DFT results

At the PBEsol level, Sn2CoZnS4 in P4/mmm (on the lattice of Pb2CoZnS4) shows a density of states within about 0.2 eV of the Fermi level of 0.576 states/eV per atom and a spin polarisation near the Fermi level of -74.23 %. According to PBE, K3NaLi4S4 in P-43m has a volume of 24.8 Å³/atom. At the PBEsol level, Mn3 N1 Ni1 in Pm-3m, no. 221 (remark: doubtful: the result may have an error that comes from the set-up or the analysis) shows a largest spin moment on one atom of 1.828 μB. According to PBE, Nb2 O8 Ta1 V1 in P2/m, no. 10 (-0.5% biaxial strain in the (100) plane) (remark: doubtful) has a lattice constant b of 2.982 Å, a shortest distance from Nb to its first shell of neighbours of 1.898 Å and a longest distance from Nb to its first shell of neighbours of 2.215 Å. At the PBEsol0 level, Cl1 Cu1 La1 Sb1 in R3m, no. 160 shows a calculated band gap of 2.89 eV. According to r2SCAN, B1 In1 K2 O4 in F-43m, no. 216 (remark: doubtful) has a hole mass (harmonic mean over directions) of 3.557 m_e. At the r2SCAN level, AuZr2 in I4/mmm (on the lattice of CuZr2) shows a mean distance to the nearest neighbour of 2.898 Å and a mean distance from the Au site to its 12 nearest neighbours of 3.004 Å. At the TPSS level, PdSiC in F-43m (on the lattice of NiSiC) shows a density of states within about 0.2 eV of the Fermi level of 0.335 states/eV per atom and a mean Fermi velocity of 5.528 10⁵ m/s.